At the harmonic transition-state theory on RPBE//rev-vdW-DF2 level, C2H2* → 2 CH* on C-precovered Rh(111) (4.0 C/nm²) (1.01 nm² cell) (remark: the barrier may be far too high, as the top wasn't joined to the reactant; no saddle, as the path falls straight to the products) shows a log10(kf/s⁻¹) at 200 °C of 5.9, a log10(kf/s⁻¹) at 300 °C of 7.1, a log10(kf/s⁻¹) at 400 °C of 8.0 and a log10 of the reverse reaction rate per site in s⁻¹ at unit coverages and 300 °C of 4.6.